[RPA on RPBE's orbitals, for r2SCAN's lowest face] Nb2C (niobium subcarbide) in P-3m1, #164: surface energy in the random phase approximation = 2.72 J/m²
[r2SCAN] Pb8Zr4Ti3GeO24 in I4mm, #107, (100) slab: valence band maximum below the vacuum level = 5.3 eV
[r2SCAN] CuCdIn4 in P4/mcc, #124: V/N = 22 Å³/atom
[r2SCAN] Fe6Ga2Al in P-3m1, (01-13) surface: surface energy = 1.8 J/m²